DFT results

r²SCAN+rVV10 gives the reaction O-H* + SiH3(NSi2H6) → O-SiH2(NSi2H6)* + H2 on a-SiO2 with an OH site density of 4.1 sites/nm² (1.45 nm² surface unit cell) (remark: one patch of a glass that a learned potential made; the slab has a lower form) a partial charge of the reacting Si atom at the transition state from Bader analysis of 3.00 e.